compound & symmetry & system & theory & Ir quadrupole splitting [mm/s] & principal EFG component V$_{zz}$ at the Ir site [×10²¹ V/m²] & (V$_{xx}$ − V$_{yy}$)/V$_{zz}$ at the Ir site \\
\hline
monoclinic IrMgP & P2$_1$/c & recoil-free γ-ray resonance absorption by iridium-193 & r2SCAN & 1.03 & 5.95 & 0.88 \\